Na2BaPtH8 in P-3m1 was studied in r2SCAN shifted to the HSE06 gap, where its computed onset–gap separation (E<sub>onset</sub> − E<sub>gap</sub>) equals 1.10 eV, its optical absorption edge at 10 μm⁻¹ (direct transitions only) equals 4.46 eV, its direct contribution to the absorption coefficient at 589 nm equals 0.00 per μm and its photovoltaic efficiency limit of a 0.5 μm film from direct optical transitions equals 1.5 %.
NdDy2In3Se6 in C2/m was studied in r2SCAN+rVV10 shifted to the HSE06 gap (remark: 4f levels left out), where its computed onset–gap separation (E<sub>onset</sub> − E<sub>gap</sub>) equals 1.01 eV, its optical absorption edge at 10 μm⁻¹ (direct transitions only) equals 2.82 eV, its direct contribution to the absorption coefficient at 589 nm equals 1.6 per μm and its photovoltaic efficiency limit of a 0.5 μm film from direct optical transitions equals 9.0 %.